First-principles data

Al5As4InP2 in Pm, Pb substitutional on In, 1 out of 4 / r2SCAN meta-GGA / lattice constant a 6.968 angstrom / b-axis length 4.013 angstrom / unit-cell parameter c 9.907 angstrom / mean distance between the dopant and its 4 nearest neighbours 2.718 angstrom / relative change in volume per atom 0.804 %
CoLa2Si(11-20) in R3m, 10.1 Å thin film / HISS / theoretical energy gap 0.0 eV